Calculations on the gas-phase dissociation PH2(OiPr) → PH(OiPr) + H with r2SCAN-D4//ωB97X-D3(BJ) (remark: not checked against measurements) yield a bond dissociation energy (BDE) at 0 K of 3.11 eV.

Calculations on the gas-phase dissociation n-C3F7OCF=CF2 → CF2OCFCF2 + C2F5 (parent molecule: perfluoro(propyl vinyl ether)) with PBE0-D3(BJ)//ωB97X-D3(BJ) (remark: not checked against measurements) yield a bond dissociation energy (BDE) at 0 K of 3.59 eV.